First-principles data

rhombohedral HfWS3Se [R3m] / r²SCAN+D3(BJ) / density 7.270 g/cm³ / mean distance to the nearest neighbour 2.498 Å / lattice constant a 3.377 Å / lattice constant c 37.30 Å / mean distance from the Hf site to its 6 nearest neighbours 2.517 Å
orthorhombic NbPd2 [Immm] / r2SCAN / density of states within about 0.2 eV of the Fermi level 0.596 states/eV per atom / mean Fermi velocity 5.670 10⁵ m/s